Computed values

trigonal ordered Cd$_{0.5}$Hg$_{0.25}$Zn$_{0.25}$Se [P3m1, No. 156], neutral missing Zn atom, 32-atom supercell; GGA-PBE; mean outward shift of the defect site's first shell of neighbours -0.016 Å; largest shift of a host atom 0.261 Å
cubic TiNbRu$_{2}$ [Fm$\bar{3}$m, No. 225], neutral missing Nb atom, 32-atom supercell; GGA-PBE; mean outward shift of the defect site's first shell of neighbours -0.002 Å; largest shift of a host atom 0.106 Å